Task: estimate the DFT (PBEsol) result for Fe (Fm$\bar{3}$m).
Answer: bulk modulus 320 GPa
As measured, Fe (Im-3m) has a bulk modulus of 170 GPa (isothermal).

Q: What does rVV10 give for ZrSnS$_3$Se (Pmn2$_1$)?
A: The bulk modulus is 36 GPa.

Task: estimate the rVV10 result for Hg$_3$In$_2$GaTe$_3$I$_3$ (P31m).
Answer: bulk modulus 23 GPa

Task: estimate the DFT (r2SCAN) result for YNpSb2 (P4/mmm) (remark: doubtful).
Answer: bulk modulus 60 GPa

Task: estimate the DFT (PBEsol) result for ScFe$_4$Ga$_4$Al$_4$ (I4/mmm).
Answer: bulk modulus 135 GPa

Task: estimate the DFT (r2SCAN) result for Fr$_3$K$_2$AgSbP (R3m).
Answer: bulk modulus 17 GPa

Q: What does DFT (PBEsol) give for BaBePH (P3m1)?
A: The bulk modulus is 64 GPa.

Task: estimate the DFT (PBEsol) result for Co$_2$Sn$_3$ (P6$_3$/mmc).
Answer: bulk modulus 119 GPa

Q: What does DFT (PBEsol) give for NbMoSi (P$\bar{6}$2m)?
A: The bulk modulus is 233 GPa.

Q: What does DFT (PBEsol) give for Ca$_3$FeN$_3$ (Cmcm)?
A: The bulk modulus is 88 GPa.

Task: estimate the MACE-MPA-0 (machine-learned potential) result for Mg$_2$Mo$_4$Ni$_5$Rh (I4/mmm).
Answer: bulk modulus 155 GPa

Task: estimate the MACE-MPA-0 (machine-learned potential) result for ordered Ba$_{0.5}$Sr$_{3.5}$PdAu$_3$ (Fmm2).
Answer: bulk modulus 35 GPa

Q: What does WC give for ordered Zn$_{0.5}$Cd$_{0.5}$O$_2$ (P2$_1$/c)?
A: The bulk modulus is 137 GPa.

Task: estimate the PET-OMat-S+D3(BJ) (machine-learned potential) result for SnGe$_5$Se$_{12}$ (C2).
Answer: bulk modulus 18 GPa

Q: What does DFT (PBEsol) give for SrMn$_2$Ge$_2$ (Fmmm) (remark: doubtful: it relaxed to a cell whose proportions differ from the given one's by over 8%)?
A: The bulk modulus is 75 GPa.

Task: estimate the DFT (PBEsol) result for YHfCoAs$_2$ (P6$_3$mc).
Answer: bulk modulus 124 GPa